Computed values

We ran PET-OMat-S (machine-learned potential) on the neutral Pd self-interstitial in Sr₂PdGa₃ (P-6m2, no. 187) (24 atoms per supercell, pure elements as reference) and found that its defect formation energy is 0.11 eV. We ran r²SCAN on Mn substituting for Ir in IrPtTe6 (R-3) (1 in 4) and found that its lattice constant a is 6.630 Å, its lattice constant c is 16.27 Å, its mean distance from the doped site to its 6 nearest neighbours is 2.656 Å and its change in volume per atom is 0.566 %. When a film with its surfaces parallel to the (001) planes of Ag₈Cu (approx. thickness: 11 Å, orientation: {311} (parent cubic basis), substitution: Au for outermost Ag) is calculated with r²SCAN, the work function is 4.85 eV. We ran HSE06 on the (11-20) surface of RbMgCrBr6 (P312) (13.3 Å film) and found that its ionization energy is 7.50 eV. We ran PET-OMat-S (machine-learned potential) on a neutral La monovacancy in La₂Pt₂Au (P4/mbm, no. 127) (30 atoms per supercell, pure elements as reference) and found that its defect formation energy is 3.57 eV. When the Li₂Ba₂SbBi (11-20) surface (P-6m2, no. 187) (film 4.9 angstroms in thickness) is calculated with HSE06, the surface energy is 0.53 J/m2. Experiment gives undoped Mg2SiO4 (forsterite, Pnma) a band gap of 8.7 eV (300 K, normal-incidence specular reflectance). When a Na dopant on a Si site in dimagnesium silicate (Cmc2₁, no. 36) (1/6 substitution) is calculated with HSE06, the computed widest gap near the Fermi level is 4.180 eV, the computed gap between filled and empty levels is 0.118 eV, the net spin moment of the cell is 3 μB and the largest spin moment on one atom is 0.699 μB. We ran AM05 on a Cu dopant on a Zn site in a sheet of SnZnS₂ (1/8 substitution) (remark: doubtful) and found that its ionization energy is 5.61 eV.